* CaIrPd [Imma]: LAK density of states within about 0.2 eV of the Fermi level 0.504 states/eV per atom
* W4Te5Se3 [Cm, No. 8]: optB88-vdW (remark: doubtful: it includes the strain energy of another functional's geometry) formation energy -0.15 eV/atom